formula & symmetry & system & observed & functional & remark & result \\
\hline
SnInCu6 & P-6m2 & zinc dopant on a copper site (site 2 of 2), 1 out of 18 & - & r2SCAN+SOC & - & DOS within ~0.4 eV of E_F 0.264 states/eV per atom \\
chromium tetraphosphide & C2/c & - & - & HSE06 & - & volume 14.5 A^3/atom \\
CrNi5 & P-62m & (10-10) surface, 11.0 Å film & - & HSE06 & - & magnetic moment 1.26 μB per atom \\
AlZnPd4Zr2 & P-3m1 & neutral zirconium-on-aluminum antisite defect, 72-site supercell, all Δμ = 0 relative to the elemental phases & - & r2SCAN & doubtful & ΔE_f 1.40 eV \\
zinc-blende cadmium sulfide & F-43m & tungsten dopant on a cadmium site, 1 out of 16 & - & r2SCAN & doubtful & net magnetic moment of the simulation cell (spin only) 0.062 μB; highest spin magnetic moment among all atomic sites 0.067 μB \\
PuOF & P4/nmm & - & a = 4.05, c = 5.72 Å (PbFCl type) & PBEsol & - & lattice parameter along the a axis 3.911 Å; unit cell dimension c 5.638 Å \\
AuPd3La2As4 & C222 & yttrium dopant on a lanthanum site, 1 out of 6 & - & PBEsol & - & DOS within ~0.4 eV of E_F 0.365 states/eV per atom \\
Ba5Bi2O2 & C2/m & - & - & r2SCAN & - & calculated band-gap energy 1.24 eV \\